DFT (PBEsol) predicts that Ba2BiTaO6 in Pmm2 has a formation enthalpy of -2.5 eV atom⁻¹.